Calculated properties

cubic Ge (space group Fd$\bar{3}$m) ((110) biaxial tension, equal in-plane strains, zero out-of-plane normal stress) was studied in r2SCAN meta-GGA, where its d(Ge–Ge) of the most stretched bond at a biaxial strain of 10% equals 2.673 Å, its d(Ge–Ge) of the most stretched bond at a biaxial strain of 12% equals 2.715 Å, its d(Ge–Ge) of the most stretched bond at a biaxial strain of 14% equals 2.764 Å, its d(Ge–Ge) of the most stretched bond at a biaxial strain of 16% equals 2.808 Å and its d(Ge–Ge) of the most stretched bond at a biaxial strain of 18% equals 2.847 Å.